DFT results

Q: What does GGA-PBEsol give for Ge1 Nb1 Ti1 in I4/mmm, #139?
A: The incompressibility is 169 GPa.

Q: What does PET-OMat-S (machine-learned potential) give for Ac1 K1 Se1 Te1 in R3m, #160?
A: The incompressibility is 25 GPa.

Q: What does GGA-PBEsol give for Ge2 Hf1 Ti2 V1 in P-4m2, #115?
A: The incompressibility is 142 GPa.

Task: estimate the MACE-MPA-0 (machine-learned potential) result for Au1 Hf2 Mo1 in Fm-3m, #225.
Answer: incompressibility 175 GPa

Task: estimate the MACE-MPA-0 (machine-learned potential) result for PdNiCuIn in I-4m2.
Answer: incompressibility 133 GPa

Q: What does GGA-PBEsol give for Ba2 Mg2 Se3 Te1 in Pm, #6?
A: The incompressibility is 45 GPa.

Task: estimate the PET-MAD-S 1.6 (machine-learned potential) result for Al1 In3 Sc6 Zn2 in I4mm, #107.
Answer: incompressibility 68 GPa

Q: What does SevenNet-l3i5 (machine-learned potential) give for Ag1 Ga2 La1 Pd1 in I-4m2, #119?
A: The incompressibility is 81 GPa.